First-principles data

Crystal, Space group, System, Theory, Shortest interatomic distance from Na in the bulk crystal (charge state +1) [Å], "q_Löwdin(Na), bulk, defect charge +1 [e]"
CdTe, F-43m, "Na_i at the 30° Te-core Shockley partial, b = 1/6⟨112⟩, ξ ∥ ⟨110⟩, slip plane (111), lowest-energy core configuration found, one defect every 18.5 Å along the line", r2SCAN meta-GGA, 3.07, 0.57